Calculations on a Zn atom (bonded to 4 O; 3.71 Å from the defect) at an O vacancy (charge 0; the missing O was bonded to 2 In and 1 Zn; nearest metals In at 1.6 Å, In at 1.9 Å, Zn at 3.4 Å, Zn at 3.4 Å and Zn at 3.5 Å) in InGaZnO4 in a low-density amorphous state at 5.53 g/cm³ with r2SCAN meta-GGA (remark: such values missed their lab check; a learned potential made the glass; the sign means little, as η is near 1) yield a ⁶⁷Zn quadrupole coupling constant (C_Q) of -17.1 MHz and an EFG asymmetry parameter η of 0.99.